Calculated properties

RPBE//rev-vdW-DF2 gives an adlayer of COD on Cu(111) (0.9 nm² cell, cod: 1,5-cyclooctadiene) (remark: not checked against measurements; at best metastable in rev-vdW-DF2; a forced packing, past saturation) a mean energy of adsorption per adsorbed species at 4.4 nm⁻² (more negative = stronger binding, zero = unbound) of 3.99 eV.

optB88-vdW//rev-vdW-DF2 predicts that an adlayer of PhMe on Mo(110) (1.12 nm² cell) (remark: not checked against measurements) has a mean energy of adsorption per adsorbed species at 0.9 nm⁻² (more negative = stronger binding, zero = unbound) of -2.39 eV, a mean energy of adsorption per adsorbed species at 1.8 nm⁻² (more negative = stronger binding, zero = unbound) of -2.32 eV and a mean energy of adsorption per adsorbed species at 2.7 nm⁻² (more negative = stronger binding, zero = unbound) of -1.80 eV.

optB88-vdW//rev-vdW-DF2 predicts that Ru(10-11) slab with a NO adsorbate layer (supercell area of 0.93 nm²) has a mean energy of adsorption per adsorbed species at 11.9 nm⁻² (more negative = stronger binding, zero = unbound) of -2.67 eV, a mean energy of adsorption per adsorbed species at 13.0 nm⁻² (more negative = stronger binding, zero = unbound) of -2.58 eV and a mean energy of adsorption per adsorbed species at 15.1 nm⁻² (more negative = stronger binding, zero = unbound) of -2.39 eV.

RPBE//rev-vdW-DF2 gives a layer of adsorbed NH3 on Mo/Si-terminated tetragonal MoSi2(110) (supercell area of 1.25 nm²) (remark: not checked against measurements) a mean energy of adsorption per adsorbed species at 0.8 nm⁻² (more negative = stronger binding, zero = unbound) of -0.71 eV and a mean energy of adsorption per adsorbed species at 3.2 nm⁻² (more negative = stronger binding, zero = unbound) of -0.55 eV.

rev-vdW-DF2 predicts that CO adlayer on the Al/Rh-terminated RhAl(110) surface (supercell area of 1.01 nm²) (remark: not checked against measurements; a forced packing, past saturation) has a mean energy of adsorption per adsorbed species at 12.9 nm⁻² (more negative = stronger binding, zero = unbound) of -0.98 eV, a mean energy of adsorption per adsorbed species at 13.8 nm⁻² (more negative = stronger binding, zero = unbound) of -0.85 eV and a mean energy of adsorption per adsorbed species at 15.8 nm⁻² (more negative = stronger binding, zero = unbound) of -0.63 eV.

optB88-vdW//rev-vdW-DF2 predicts that an adlayer of COD on Ir(211) (1.09 nm² cell, cod: 1,5-cyclooctadiene) (remark: not checked against measurements; a forced packing, past saturation) has a mean energy of adsorption per adsorbed species at 3.7 nm⁻² (more negative = stronger binding, zero = unbound) of -1.64 eV.

r2SCAN+rVV10//rev-vdW-DF2 gives an adlayer of NH3 on Rh(211) (1.07 nm² cell) (remark: at best metastable in rev-vdW-DF2; the slab's lower magnetic state isn't used) a mean energy of adsorption per adsorbed species at 8.4 nm⁻² (more negative = stronger binding, zero = unbound) of -0.74 eV and a mean energy of adsorption per adsorbed species at 9.4 nm⁻² (more negative = stronger binding, zero = unbound) of -0.65 eV.